DFT results

HfGeSi (space group Fdd2) | r²SCAN+rVV10 | plasma energy along the a direction 5.72 eV | unscreened plasma frequency along b 6.32 eV | c-axis plasma frequency 5.87 eV | ω_p (maximum over directions) 6.32 eV
Sn3SbTe2 (space group Immm) | r²SCAN+rVV10 | plasma energy along the a direction 4.44 eV | unscreened plasma frequency along b 6.10 eV | c-axis plasma frequency 4.41 eV | ω_p (maximum over directions) 6.10 eV
Po2Te3 (space group C2/m) | r²SCAN+rVV10 | plasma energy along the a direction 3.56 eV | unscreened plasma frequency along b 8.37 eV | c-axis plasma frequency 6.00 eV | ω_p (maximum over directions) 8.37 eV
Au2Sn (space group P-3m1) | r²SCAN+rVV10 | plasma energy along the a direction 8.88 eV | unscreened plasma frequency along b 8.88 eV | c-axis plasma frequency 8.34 eV | ω_p (maximum over directions) 8.88 eV
SnBi3Sb6 (space group R3m) | r²SCAN+rVV10 | plasma energy along the a direction 3.28 eV | unscreened plasma frequency along b 3.28 eV | c-axis plasma frequency 2.61 eV | ω_p (maximum over directions) 3.28 eV
Cu2Ag2Sn (space group P2_1/m) | r²SCAN+rVV10 | plasma energy along the a direction 6.86 eV | unscreened plasma frequency along b 7.99 eV | c-axis plasma frequency 6.30 eV | ω_p (maximum over directions) 7.99 eV